Calculated properties

Task: estimate the HSE result for PdSi4P4 (space group P1).
Answer: calculated least direct gap 0.72 eV, calculated band gap with spin-orbit coupling 0.27 eV and calculated least direct gap with spin-orbit coupling 0.71 eV

Task: estimate the HSE result for F6 Mn2 Zn1 (space group #58).
Answer: calculated least direct gap 4.80 eV